formula	space group	case	theory	calculated E_g [eV]
CaO2	I4/mmm	on the lattice of SrO2	GLLB-SC	5.1
AlB3N4	P-6m2	-	r2SCAN+rVV10	3.0
NaMgAs	P4/nmm, #129	-	revPBE	0.9
TiSnSi2O8	P3, #143	at 3 GPa	DFT (LDA)	3.5